Simulation summary

1. baddeleyite (ZrO2), complex formed by a vacancy on the O sublattice and a Cl atom occupying an O lattice site (V(O)–Cl(O)), charge -2, spin 1/2, on the O site with 4 Zr at a mean 2.21 Å and the O site with 3 Zr at a mean 2.09 Å, about C1 symmetry, nucleus: O with 4 Zr at 2.14 to 2.30 Å, 2.3 Å from the atom with the most spin: DD-PBE0 on HSE06 geometries (remark: the sign means little, as η is near 1) quadrupole coupling eQVzz/h of ¹⁷O 0.53 MHz
2. monoclinic HfO2 [P21/c], interstitial Au, charge +2, spin 1/2, about Ci symmetry, nucleus: O with 3 Hf at 2.02 to 2.12 Å, 4.69 Å from the atom with the most spin, mean of 2 alike: r2SCAN on HSE06 geometries (remark: this charge is never the stable one) quadrupole coupling eQVzz/h of ¹⁷O -0.70 MHz, net spin on the atom (in its Voronoi cell) 0.006 electrons
3. monoclinic indium gallium zinc oxide (InGaZnO4) [P2/m, monoclinic], zinc divacancy (V(Zn)–V(Zn)), Ga and Zn ordered in rows, charge -1, spin 1/2, about C1 symmetry, nucleus: O with 1 O at 1.31 Å and 1 In at 2.27 Å, part of the defect and with the most spin: r2SCAN on HSE06 geometries quadrupole coupling eQVzz/h of ¹⁷O 15.1 MHz, net spin on the atom (in its Voronoi cell) 0.500 electrons
4. α-quartz SiO2, complex formed by a N atom occupying an O lattice site and an Al atom occupying a Si lattice site (N(O)–Al(Si)), charge 0, spin 1, about C1 symmetry, nucleus: O with 2 Si at 1.59 to 1.62 Å, 2.68 Å from the atom with the most spin: r2SCAN on HSE06 geometries quadrupole coupling eQVzz/h of ¹⁷O -4.96 MHz, net spin on the atom (in its Voronoi cell) 0.042 electrons
5. wurtzite ZnO [P63mc], N on O's site next to a vacancy of O, charge +2, spin 1/2, about Cs symmetry, nucleus: O with 4 Zn at 1.89 to 2.00 Å, 3.2 Å from the atom with the most spin, mean of 2 alike: r2SCAN on HSE06 geometries quadrupole coupling eQVzz/h of ¹⁷O -1.11 MHz, net spin on the atom (in its Voronoi cell) 0.009 electrons
6. corundum (Al2O3), C atom occupying an O lattice site (C(O)), charge +1, spin 1/2, about C1 symmetry, nucleus: O with 1 C at 1.56 Å and 3 Al at 1.86 to 2.06 Å, 1.56 Å from the atom with the most spin: r2SCAN on HSE06 geometries (remark: this charge is never the stable one) quadrupole coupling eQVzz/h of ¹⁷O -8.57 MHz, net spin on the atom (in its Voronoi cell) 0.032 electrons
7. alpha-quartz GeO2, oxygen divacancy (V(O)–V(O)), charge +1, spin 1/2, about C1 symmetry, nucleus: O with 2 Ge at 1.73 to 1.78 Å, 1.78 Å from the atom with the most spin, the lower in isotropic coupling's size of 2 such: r2SCAN on HSE06 geometries (remark: this charge is never the stable one) quadrupole coupling eQVzz/h of ¹⁷O -6.96 MHz, net spin on the atom (in its Voronoi cell) 0.086 electrons
8. tetragonal HfSiO4 [I4_1/amd, tetragonal], complex formed by interstitial H and a vacancy on the Hf sublattice (H(i)–V(Hf)), charge 0, spin 1/2, about C1 symmetry, nucleus: O with 1 Si at 1.70 Å and 1 Hf at 2.40 Å, with the most spin: r2SCAN on HSE06 geometries (remark: this charge is never the stable one) quadrupole coupling eQVzz/h of ¹⁷O -13.3 MHz, net spin on the atom (in its Voronoi cell) 0.811 electrons
9. bixbyite In2O3 [Ia-3, cubic], complex formed by interstitial O and interstitial O (O(i)–O(i)), charge +1, spin 1/2, about C1 symmetry, nucleus: O with 1 O at 1.33 Å and 2 In at 2.23 to 2.28 Å, 1.33 Å from the atom with the most spin: r2SCAN on HSE06 geometries quadrupole coupling eQVzz/h of ¹⁷O -14.9 MHz, net spin on the atom (in its Voronoi cell) 0.321 electrons
10. rutile (TiO2), titanium–oxygen divacancy (V(Ti)–V(O)), charge -1, spin 1/2, about C1 symmetry, nucleus: O with 2 Ti at 1.98 to 2.01 Å, with the most spin: r2SCAN on HSE06 geometries (remark: this charge is never the stable one) quadrupole coupling eQVzz/h of ¹⁷O -13.2 MHz, net spin on the atom (in its Voronoi cell) 0.814 electrons
11. Si2N2O [Cmc21], interstitial H next to interstitial H, charge +1, spin 1/2, about C1 symmetry, nucleus: O with 2 Si at 1.62 to 1.63 Å, 2.22 Å from the atom with the most spin: r2SCAN on HSE06 geometries (remark: this charge is never the stable one) quadrupole coupling eQVzz/h of ¹⁷O -5.02 MHz, net spin on the atom (in its Voronoi cell) 0.044 electrons
12. beta-Ga2O3 [C2/m], Mg on Ga's site, charge 0, spin 1/2, on the Ga site with 6 O at a mean 2.00 Å, about C1 symmetry, nucleus: O with 3 Ga at 1.84 to 1.96 Å, 3.05 Å from the atom with the most spin: r2SCAN on HSE06 geometries quadrupole coupling eQVzz/h of ¹⁷O 4.29 MHz, net spin on the atom (in its Voronoi cell) 0.037 electrons